Simulation summary

We ran r2SCAN+D3(BJ) on alpha-beryllium dichloride (+3.6% biaxial strain in the (001) plane) and found that its mean electron mass is 0.54 electron masses.
When lutetium orthotantalate (P-4m2, No. 115) is calculated with DFT-LDA (remark: doubtful), the mean electron mass is 0.62 electron masses.
When CaMg3O8 (R-3) is calculated with DFT-LDA, the mean electron mass is 1.58 electron masses.
When W3MoO12 (Amm2) is calculated with DFT (PBE), the mean electron mass is 0.24 electron masses.
We ran DFT (PBE) on Mg3Zn5O8 (magnesium zinc oxide) (Imm2, No. 44) (+0.75% biaxial strain in the (010) plane) and found that its mean electron mass is 0.25 electron masses.
We ran DFT (PBE) on TaSbO5 (Cmcm, No. 63) and found that its mean electron mass is 0.45 electron masses.
We ran GFN1-xTB (tight binding) on HfTi3O8 (hafnium titanium oxide) (Immm, No. 71) (+3.6% biaxial strain in the (001) plane, other dimensions held) (remark: doubtful) and found that its mean electron mass is 1.57 electron masses.
When Sn3SSe5 (R3, No. 146) (-0.75% biaxial strain in the (0001) plane) is calculated with LAK, the mean electron mass is 0.33 electron masses.
When InGa2BN4 (P3m1, No. 156) (at 12 GPa) is calculated with LAK, the mean electron mass is 0.27 electron masses.
We ran PW91 on lanthanum copper oxysulfide (P4/nmm, No. 129) (+1% biaxial strain in the (110) plane) and found that its mean electron mass is 0.60 electron masses.
When zinc-blende GaP (F-43m) is calculated with DFT (PBEsol) (remark: doubtful), the mean electron mass is 0.19 electron masses. Experiment gives it an electron mass of 0.25 m_e (n-type, cyclotron mass, B along [100], pulsed-field cyclotron resonance).
When Y2PF3 (Cmmm, No. 65) is calculated with r2SCAN meta-GGA, the mean electron mass is 0.91 electron masses.
We ran DFT-LDA on MgPbO2 (magnesium lead oxide) (P4mm, No. 99) (on the lattice of MgSnO2) and found that its mean electron mass is 0.35 electron masses.
When ScGaO3 (scandium gallium oxide) (P63/mmc, No. 194) is calculated with r2SCAN meta-GGA, the mean electron mass is 0.39 electron masses.
We ran SCAN on tantalum(V) oxide (Cmmm, No. 65) (-3% biaxial strain in the (001) plane) (remark: doubtful) and found that its mean electron mass is 0.41 electron masses.
When hexagonal lutetium(III) oxide is calculated with DFT (PBEsol), the mean electron mass is 0.39 electron masses.